Calculated properties

LDA predicts that In2AlPAs2 in P3m1 has a calculated gap between filled and empty levels of 0.193 eV.
vdW-DF3-opt1 gives SrAu4Sn in F-43m a calculated gap between filled and empty levels of 0.000 eV.
SCAN+rVV10 predicts that the neutral point defect Se_i in Pb7S5SeTe in Imm2 (28-atom host supercell) (remark: doubtful: the cell may not be fully relaxed) has a calculated gap between filled and empty levels of 0.000 eV.
HSE06 gives Ag substituting for Pd in PdSe2 in P21/c (1 in 12) a calculated gap between filled and empty levels of 0.000 eV.